## fully OH-capped Si(111) (1:1 ratio of OH to top-layer Si), etch step (*Si)3Si(OH) + H2O(g) → (*Si)2Si(OH)2 + *SiH (H2O breaking the Si-Si back bond), 1.15 nm² surface cell
HSE06-D3(BJ)//r2SCAN+rVV10 results
remark: not checked against measurements
E_ads = E(surface + reactant) − E(surface) − E(reactant): -0.80 eV
reaction energy from separated reactants to product: -0.32 eV

## H-covered Ge(100)-(2×1) at 1 ML (one H per dimer atom), reaction Ge-H* + SiH2Cl2 → Ge-Cl* + SiH3Cl (ligand's swap with surface hydrogen), 1.28 nm² surface cell
ωB97M-V//r2SCAN+rVV10 results
remark: not checked against measurements
adsorption energy before reaction, E(adsorbed) − E(separated): -0.37 eV
E_rxn (separated products vs. separated reactants): 0.18 eV
E(adsorbed products) − E(separated reactants), before desorption: -0.15 eV
product desorption energy: 0.33 eV

## silanol-terminated alpha-cristobalite SiO2 (101) surface, 4.9 OH nm⁻², all single silanols, etch step (*NH)(*O)2SiF + H2O(g) → (*O)2SiF(OH)···*NH2 (H2O adding across the Si-N back bond; NH in place of one of the site's O neighbours), 1.63 nm² surface cell
ωB97M-V//r2SCAN+rVV10 results
remark: not checked against measurements
E_ads of the reactant prior to reaction (more negative = stronger binding): -0.62 eV
reaction energy from the separated reactants to the product: -0.15 eV